We ran DFT (PBEsol) on Si-site Al (5-fold site) in Ca2Pt4GaSi3 (C222, No. 21) (1 in 9) and found that its D(E) averaged from about 0.4 eV below to about 0.4 eV above EF is 0.471 states/eV per atom.
We ran rev-vdW-DF2+SOC on Fe-site Au in FeRh6Pt (P4/mmm, No. 123) (1 in 4) and found that its D(E) averaged from about 0.4 eV below to about 0.4 eV above EF is 1.331 states/eV per atom, its net spin magnetization integrated over the cell is 2.918 Bohr magnetons, its max. atomic spin moment ms is 2.757 Bohr magnetons and its maximum on-site orbital magnetic moment (absolute value) is 0.046 Bohr magnetons.
When Pd substituting for Rh in ScRhGa5 (P4/mmm) (1 in 4) is calculated with HSE03, the D(E) averaged from about 0.4 eV below to about 0.4 eV above EF is 0.256 states/eV per atom.
We ran HSE06 hybrid DFT on Zr substituting for Ir in Nb3Ir (Pm-3n) (1 in 8) and found that its D(E) averaged from about 0.4 eV below to about 0.4 eV above EF is 0.549 states/eV per atom.
When anti-ThCr2Si2-type La2BiO2 is calculated with HSEsol, the D(E) averaged from about 0.4 eV below to about 0.4 eV above EF is 0.146 states/eV per atom.
When Nb-site Mn (12-fold site) in Nb3B2 (P4/mbm, No. 127) (2.78% Mn) is calculated with r²SCAN+rVV10, the D(E) averaged from about 0.4 eV below to about 0.4 eV above EF is 0.297 states/eV per atom.
We ran HSE06 hybrid DFT on vanadium-site In in Rb2VCl5Br (I4mm, No. 107) (1 in 4) and found that its D(E) averaged from about 0.4 eV below to about 0.4 eV above EF is 0.024 states/eV per atom, its degree of spin polarisation around EF is 2.81 %, its net spin magnetization integrated over the cell is 2 Bohr magnetons and its max. atomic spin moment ms is 0.988 Bohr magnetons.
We ran HSE06 hybrid DFT on AgSnSb (P3m1, No. 156) and found that its D(E) averaged from about 0.4 eV below to about 0.4 eV above EF is 0.365 states/eV per atom.
We ran DFT (PBEsol) on Cr-site Na in Cr2GaC MAX phase (1 in 16) (remark: doubtful) and found that its D(E) averaged from about 0.4 eV below to about 0.4 eV above EF is 0.797 states/eV per atom, its degree of spin polarisation around EF is 6.75 %, its net spin magnetization integrated over the cell is 2.219 Bohr magnetons and its max. atomic spin moment ms is 0.539 Bohr magnetons.
We ran r2SCAN meta-GGA on Co-site Ni (next to 10 Co and 2 Pd) in Co8Pd (I4/mmm, No. 139) (1 in 24) and found that its D(E) averaged from about 0.4 eV below to about 0.4 eV above EF is 0.803 states/eV per atom, its degree of spin polarisation around EF is -69.98 %, its net spin magnetization integrated over the cell is 43.85 Bohr magnetons and its max. atomic spin moment ms is 1.927 Bohr magnetons.
We ran OFR2 on a neutral In-on-P antisite defect in In2Al2N3P (Pm, No. 6) (32-atom cell) and found that its D(E) averaged from about 0.4 eV below to about 0.4 eV above EF is 0.068 states/eV per atom.
We ran r2SCAN meta-GGA on Rh-site Pd in RhIn2 (P4/mmm, No. 123) (1 in 8) and found that its D(E) averaged from about 0.4 eV below to about 0.4 eV above EF is 0.461 states/eV per atom.